Within PET-OMAD-S (machine-learned potential), an As atom occupying a Te lattice site (As_Te) (site 7 of 7) in Hg6 Mg1 Te7 in Cm, no. 8 (1 out of 21) is found to have a substitution energy of 0.8 eV.

Within MACE-MPA-0 (machine-learned potential), Nb4 Ru1 in C2/m, no. 12 (remark: without LO-TO splitting) is found to have an ω_max(Γ) of 237 1/cm.

A neutral La-site vacancy (V_La) (site 1 of 4) in Ca1 La9 Y2 in P4/mmm, no. 123 (relative to the pure elements, supercell of 24 atoms) was studied in HSE06 hybrid DFT (remark: doubtful: it includes the strain energy of another functional's geometry), where its defect formation energy equals 1.2 eV.

Within HISS+SOC, a (001)-oriented surface of Mo1 N3 Y1 in C2/c, no. 15 (d_slab = 11.5 Å) is found to have an ionization potential (IP) of 6.7 eV.

VB3 in C2/m was studied in MACE-MPA-0 (machine-learned potential), where its formation energy from the elements equals -0.5 eV per atom.

Within r2SCAN meta-GGA, a (110)-oriented surface of Ba1 Sr2 Zn1 in P4mm, no. 99 (d_slab = 11.4 Å) is found to have a work function φ of 2.6 eV.

A thin film exposing the (001) face of Hg1 K1 Se1 (~7 Å thick, indexed on the ordered crystal's axes, outermost K replaced by Rb) was studied in GGA-PBEsol, where its electron affinity (EA) equals 2.0 eV.

ZrW2O8 in C2/m was studied in G0W0+BSE, where its binding energy Eb of the lowest-energy direct exciton equals 0.784 eV, its lowest bright exciton energy equals 4.305 eV, its reflectivity at 589 nm equals 11.78 % and its index of refraction at 589 nm equals 2.045.

A (100)-oriented surface of As1 In3 P2 in C2, no. 5 (d_slab = 18.9 Å) was studied in HSE06 hybrid DFT, where its electron affinity (EA) equals 4.0 eV.

Within DFT-LDA, Bi4As2S3 in P-3m1 is found to have a computed largest energy gap near the Fermi level of 0.402 eV and a computed occupied-unoccupied gap of 0.402 eV.

A vanadium atom occupying a Co lattice site (6-fold site) in Co7 Ge6 Hf4 in Im-3m, no. 229 (1 out of 14) was studied in r2SCAN meta-GGA, where its substitution energy equals 0.0 eV.

The (110) surface of RuNi4Al5 in P4/m (13.6 Å film) was studied in GGA-PBEsol, where its work function φ equals 4.1 eV.

Within HISS+SOC, a (001)-oriented surface of Lu2 O5 Zr1 in Cmcm, no. 63 (d_slab = 16.1 Å) is found to have an ionization potential (IP) of 6.0 eV.

Within r²SCAN+rVV10, an O atom occupying a F lattice site (O_F) in F6 In1 Na1 Ti1 in P312, no. 149 (1 out of 18) (remark: doubtful: it relaxed to a cell whose proportions differ from the given one's by over 8%) is found to have a computed largest energy gap near the Fermi level of 1.567 eV and a computed occupied-unoccupied gap of 0.736 eV.

A (100)-oriented surface of Al1 Co1 La1 in P2_1/c, no. 14 (d_slab = 9.4 Å) was studied in HSE12, where its work function φ equals 2.6 eV.

Within r2SCAN meta-GGA, a (10-10)-oriented surface of As1 Mo1 Ni1 in P-62m, no. 189 (d_slab = 10.3 Å) is found to have a surface formation energy of 1.8 J m-2.

Within r2SCAN meta-GGA, a Mn atom occupying a Rh lattice site (Mn_Rh) (site 1 of 2) in Ir1 Rh3 in I4/mmm, no. 139 (1 out of 24) is found to have a unit-cell edge length a of 3.807 Å, a c of 7.628 Å, a doped-site bond distance d_avg, averaged over the 12 nearest neighbours of 2.696 Å and a change in cell volume per atom of -0.004 %.

Within BEEF-vdW, a Hf atom occupying a Zr lattice site (Hf_Zr) in Bi1 Sc1 Zr1 in I4/mmm, no. 139 (1 out of 10) (remark: doubtful: it includes the strain energy of another functional's geometry) is found to have a substitution energy of 0.3 eV.

Within PET-OMat-S (machine-learned potential), a Nb atom occupying a Pt lattice site (Nb_Pt) in pyrite PtN2 (1 out of 8) is found to have a substitution energy of -0.6 eV.

A Ni atom occupying an Al lattice site (Ni_Al) in delafossite CuAlO2 in R-3m, no. 166 (1 out of 7) was studied in r2SCAN meta-GGA, where its total spin magnetic moment of the cell equals 1 Bohr magnetons and its largest local spin magnetic moment μ_spin equals 1.488 Bohr magnetons.

Within HISS, a (100)-oriented surface of Ca1 Fe1 Mn1 Si2 in I-4m2, no. 119 (d_slab = 5.8 Å) is found to have a work function φ of 3.7 eV.

CdHg3ZnTe5 in Imm2 was studied in GGA-PBEsol, where its computed bandgap energy equals 0.0 eV.

Within r2SCAN meta-GGA, a neutral Ga-site vacancy (V_Ga) (site 1 of 3) in Ba2 Ga4 In3 Zn1 in P-4m2, no. 115 (30-atom supercell) is found to have an average nearest-neighbor outward relaxation at the defect site of -0.049 Å and a largest host-atom relaxation distance of 0.066 Å.

Within r2SCAN meta-GGA, a (100)-oriented surface of Hf1 S4 W1 in P2_1, no. 4 (d_slab = 11.3 Å) (remark: doubtful: it includes the strain energy of another functional's geometry) is found to have a surface formation energy of 0.6 J m-2.

Al1 Ni1 Pd1 Ti1 in F-43m, no. 216 was studied in HSE06 hybrid DFT (remark: doubtful: it includes the strain energy of another functional's geometry), where its formation energy from the elements equals -0.7 eV per atom.

Within PET-OMat-S (machine-learned potential), a (110)-oriented surface of Al1 In1 Pd2 in P4/mmm, no. 123 (d_slab = 4.3 Å) is found to have a surface formation energy of 1.0 J m-2.

A (11-20)-oriented surface of Al1 Pt2 Y1 in R-3m, no. 166 (d_slab = 4.3 Å) was studied in r²SCAN+D3(BJ)+SOC, where its work function φ equals 4.3 eV.

Within vdW-DF3-opt2, a thin film exposing the (010) face of Au4 Pd1 Sc1 (slab thickness of about 9 Å, surface indexed in the ordered cell) is found to have a density of states within about 0.2 eV of the Fermi energy of 0.509 states/eV per atom.

A (11-20)-oriented surface of Al1 Zn3 in R-3m, no. 166 (d_slab = 8.4 Å) was studied in TM, where its density of states within about 0.2 eV of the Fermi energy equals 0.308 states/eV per atom.

Within SevenNet-0 (machine-learned potential), La substituting for Y in YPd5Te in P4/mmm (1 in 4) is found to have a substitution energy of 0.4 eV.

Within vdW-DF2, a Te atom occupying a Br lattice site (Te_Br) in Au1 Ba2 Br1 O2 in R-3m, no. 166 (1 out of 4) is found to have a total spin magnetic moment of the cell of 0.999 Bohr magnetons and a largest local spin magnetic moment μ_spin of 0.256 Bohr magnetons.

Within r²SCAN+rVV10, the (100) surface of Rh3NiB2 in C2/m (5.5 Å film) is found to have a surface formation energy of 2.7 J m-2.